First-principles data

We ran r2SCAN on B-doped Σ11 (332)[1-10] symmetric tilt grain boundary in bcc Mo (areal solute density 1/0.93 nm⁻²) (remark: not checked against measurements) and found that its free-surface segregation energy from an interstitial site in bulk Mo (negative if bound) (solute at its most stable site on either fracture surface) is -2.04 eV.